Computed values

PBEsol on HSE06 geometries gives gallium on the arsenic site complexed with nitrogen incorporated on the arsenic sublattice in gallium arsenide (charge +1, spin 1/2, about C1 symmetry, nucleus: As with 4 Ga at 2.45 to 2.47 Å, 3.83 Å from the atom with the most spin) (remark: the isotropic part lacks core polarization; in a test radical the isotropic part was over 25% off the all-electron value) a Fermi contact hyperfine constant of ⁷⁵As of 26.6 MHz and a ⁷⁵As anisotropic hyperfine constant b (A∥ = a + 2b) of 14.8 MHz.